First-principles data

harmonic transition-state theory on RPBE//rev-vdW-DF2 run on SiBr₃(ads) → SiBr₂(ads) + Br(ads) on the Mo(110) surface (remark: the saddle is mainly another motion than the bond's breaking; further bonds break past the saddle) finished: log₁₀ of the forward rate constant kf (s⁻¹) at 200 °C = 11.8, log₁₀ of the forward rate constant kf (s⁻¹) at 300 °C = 11.9, log₁₀ of the forward rate constant kf (s⁻¹) at 400 °C = 12.0, log10 of the reverse rate coefficient in s⁻¹ per surface site at 300 °C, for unit coverages of the reacting species = -6.4
harmonic transition-state theory on optB88-vdW//rev-vdW-DF2 run on reaction Ru(C2H5)Cp(CO)2* → RuCp(CO)2* + C2H5* on Ru(10-15) (remark: the same calculation in rev-vdW-DF2 missed its lab check on barriers) finished: log₁₀ of the forward rate constant kf (s⁻¹) at 200 °C = 2.5, log₁₀ of the forward rate constant kf (s⁻¹) at 300 °C = 4.4, log₁₀ of the forward rate constant kf (s⁻¹) at 400 °C = 5.8, log10 of the reverse rate coefficient in s⁻¹ per surface site at 300 °C, for unit coverages of the reacting species = -12.6, log10 of the reaction probability per incident gas molecule at 300 °C = 0.0
harmonic transition-state theory on optB88-vdW//rev-vdW-DF2 run on reaction Rh(hfac)(CO)2* → Rh(CF3C(O)CC(CF3)O)(CO)2* + H* on Rh(211), hfac: hexafluoroacetylacetonate (remark: the same calculation in rev-vdW-DF2 missed its lab check on barriers) finished: log₁₀ of the forward rate constant kf (s⁻¹) at 200 °C = -0.1, log₁₀ of the forward rate constant kf (s⁻¹) at 300 °C = 2.2, log₁₀ of the forward rate constant kf (s⁻¹) at 400 °C = 3.8, log10 of the reverse rate coefficient in s⁻¹ per surface site at 300 °C, for unit coverages of the reacting species = 0.6, log10 of the reaction probability per incident gas molecule at 300 °C = 0.0
harmonic transition-state theory on r2SCAN+rVV10//rev-vdW-DF2 run on CH₃C(C)CH₃(ads) → CH₃C(C)CH₂(ads) + H(ads) on the Ir(111) surface (remark: the same calculation in rev-vdW-DF2 missed its lab check on barriers) finished: log₁₀ of the forward rate constant kf (s⁻¹) at 200 °C = 6.2, log₁₀ of the forward rate constant kf (s⁻¹) at 300 °C = 7.3, log₁₀ of the forward rate constant kf (s⁻¹) at 400 °C = 8.1, log10 of the reverse rate coefficient in s⁻¹ per surface site at 300 °C, for unit coverages of the reacting species = 6.2